{"formula": "CaLa2S4", "sg": "I-42d", "case": "Na substituting for Ca, 1 in 4", "xc": "MACE-MPA-0 (machine-learned potential)", "substitution energy [eV]": 1.86}
{"formula": "CFKO3Sr", "sg": "Amm2", "case": "yttrium on the strontium site, 1-in-4 doping, with +2% equibiaxial strain parallel to (11-20)", "xc": "DFT-PBE", "lattice constant a [Å]": 4.862, "lattice constant b [Å]": 5.177, "lattice constant c [Å]": 9.411, "mean distance from the doped site to its 8 nearest neighbours [Å]": 2.434, "change in volume per atom [%]": -1.275}
{"formula": "Ge2SiSn", "sg": "Pmn2_1", "case": "(100) face, H-terminated 10.3 Å slab", "xc": "PBE+D3(BJ)", "remark": "doubtful: it includes the strain energy of another functional's geometry", "surface energy relative to the bulk and H2 molecules [J/m²]": 0.450}
{"formula": "Ge2Re", "sg": "C2/m", "case": "(100) face, 8.0 Å thin film", "xc": "SevenNet-0 (machine-learned potential)", "surface energy [J/m2]": 1.17}
{"formula": "zinc-blende CdS", "case": "(110) face, 10.5 Å thin film", "xc": "DFT-PBE", "mean distance to the nearest neighbour [Å]": 2.522, "distance between the film's outermost nuclei [Å]": 8.686, "shortest distance between two atoms [Å]": 2.484}
{"formula": "MnP-type PdSi", "sg": "Pnma", "case": "(100) face, 8.3 Å thin film", "xc": "WC", "work function [eV]": 4.82}
{"formula": "GaInO2", "case": "2D form", "xc": "DFT-PBE", "remark": "doubtful", "work function [eV]": 4.37}
{"formula": "Al3CoTaTi", "sg": "Amm2", "case": "(010) face, 7.3 Å thin film", "xc": "DFT (LDA)", "remark": "doubtful: it includes the strain energy of another functional's geometry", "surface energy [J/m2]": 2.24}
{"formula": "MoGeSi", "sg": "Cmcm", "case": "(001) surface, 4.6 Å film", "xc": "DFT-r2SCAN", "remark": "doubtful: it includes the strain energy of another functional's geometry", "surface energy [J/m2]": 1.95}
{"formula": "S2Ta", "case": "niobium on the tantalum site in a sheet, biaxial ε_∥ = +4%, doping level 1 in 12", "xc": "DFT-PBE", "substitution energy [eV]": -0.11}
{"formula": "monoclinic HfO2", "case": "(001) face, 10.3 Å thin film", "xc": "PET-OMAD-S (machine-learned potential)", "surface energy [J/m2]": 1.61}
{"formula": "CoGeMo", "sg": "P31m", "case": "arsenic on the germanium site (next to 3 Co and 6 Mo), 1/9 substitution", "xc": "DFT-PBE", "substitution energy [eV]": -0.16}
{"formula": "AgHf2Sb3", "sg": "P-4m2", "case": "yttrium on the hafnium site, 1/8 substitution", "xc": "DFT-PBEsol", "substitution energy [eV]": -0.79}
{"formula": "GeS2Sn", "sg": "Pmc2_1", "case": "2D form, 5L", "xc": "rVV10", "remark": "doubtful", "ionization potential [eV]": 3.50}
{"formula": "Hf3N5Zr2", "sg": "R-3m", "case": "neutral nitrogen-site vacancy (next to 6 Hf), vs. pure elements, 30 atoms/cell", "xc": "DFT-r2SCAN", "remark": "doubtful: it includes the strain energy of another functional's geometry", "formation energy [eV]": 3.77}
{"formula": "AsIr2S2Sb", "sg": "P2_1", "case": "(001) face, 11.8 Å thin film", "xc": "PBE0@PBE", "calculated band gap [eV]": 1.62}